Simulation summary

Compound & Symmetry & System & Theory & Lattice thermal conductivity in HSE06 at 300 K in the best direction [W/(m K)] & Mean lattice thermal conductivity with one isotope of each element at 300 K by the Boltzmann equation in HSE06 [W/(m K)] & Share of the heat-carrying phonons' scattering that is by four-phonon collisions at 300 K by the Boltzmann equation in HSE06 [%] & Free path beyond which half of the heat is carried at 300 K by the Boltzmann equation in HSE06 [nm] & Lattice thermal conductivity along a at 300 K by the Boltzmann equation in HSE06 [W/(m K)] & Lattice thermal conductivity along b at 300 K by the Boltzmann equation in HSE06 [W/(m K)] \\
\hline
Hf4Sr3BaGe4O20 & P2 & temperature: 300 & HSE06 & 3.01 & 2.40 & 12.8 & 13.8 & 2.56 & 2.30 \\
barium metasilicate (BaSiO3) & C2/c & temperature: 300 & HSE06 & 2.67 & 2.21 & 5.7 & 35.4 & 2.03 & 1.94 \\
Ba2YGaO5 & P21/c & temperature: 300 & HSE06 & 2.09 & 1.84 & 10.5 & 26.3 & 1.63 & 2.09 \\
Zr2Hf2HgSr3O12 & P1 & temperature: 300 & HSE06 & 2.11 & 2.03 & 11.6 & 9.3 & 1.95 & 2.01 \\